When the point defect In_Au in BaAuGe [P2₁3, #198] (substituted fraction x = 1/8) is calculated with r2SCAN+rVV10, the density of states within about 0.4 eV of the Fermi level is 0.455 states/eV per atom. We ran vdW-DF-C09 on the point defect V_Mg× in a sheet of Mg₂MnI₆ (supercell of 36 atoms) and found that its work function is 5.77 eV. We ran HSE06 hybrid DFT on the (100) face of Rb₂NaMnF₆ [I4/mmm, #139] (t_film = 8.8 Å) and found that its net magnetic moment is 0.40 μB per atom. We ran r2SCAN meta-GGA on the (110) face of CaMg₄La₅ [P4/mmm, #123] (t_film = 8.3 Å) and found that its surface energy is 0.78 J/m². When the point defect Br_S in ordered Sc₂AsSe₀.₅S₀.₅ [P2/m, #10] (substituted fraction x = 1/4) is calculated with r2SCAN+SOC (remark: doubtful: it includes the strain energy of another functional's geometry), the substitution energy is 1.79 eV. We ran r2SCAN meta-GGA on MgYPd2 [P4/mmm] and found that its density of states within about 0.2 eV of the Fermi level is 0.373 states/eV per atom and its mean Fermi velocity is 7.164 10⁵ m/s. We ran HISS on the (010) surface of Bi3SbTe6 [P21/m] (6.5 Å film) (remark: doubtful: the run may have ended in a false, metastable or unconverged electronic or spin state) and found that its work function is 4.25 eV. When SrScPt₂In [I4̄m2, #119] is calculated with r2SCAN+D3(BJ)-ATM, the density of states within about 0.4 eV of the Fermi level is 0.608 states/eV per atom. We ran GGA-PBEsol on the (010) face of TlHClBr [Cm, #8] (t_film = 12.5 Å) and found that its distance between the film's outermost nuclei is 10.71 Å and its shortest distance between two atoms is 1.376 Å. We ran PET-OMAD-S (machine-learned potential) on Lu substituting for Y in YB4 [P4/mbm] (1 in 8) and found that its substitution energy is 1.03 eV. We ran vdW-DF2 on ordered Mg₀.₂₅Cd₀.₆₂₅Hg₀.₁₂₅S [Fmm2, #42] and found that its formation energy is -0.92 eV per atom. When the point defect Si_Cd in stannite-type Cu₂CdSnTe₄ (substituted fraction x = 1/4) is calculated with r2SCAN+D3(BJ) (remark: doubtful), the substitution energy is 2.08 eV. When Ba2CaPbTi4O12 [Fmm2] is calculated with GGA-PBEsol, the mean electron effective mass is 0.72 electron masses. When the (010) surface of Pb5S2Se3 [Immm] (12.1 Å film) is calculated with HSE06 hybrid DFT, the electron affinity is 3.07 eV. When orthorhombic LaTiO3 [Pnma] is calculated with PBEsol+DMFT, the largest lasting moment of a d shell in the paramagnet is 0.430 μB and the largest instantaneous moment of a d shell is 1.350 μB. When Mg₂Rh₃Ge₂ [R3̄m, #166] is calculated with GGA-PBEsol, the formation energy is -0.56 eV per atom.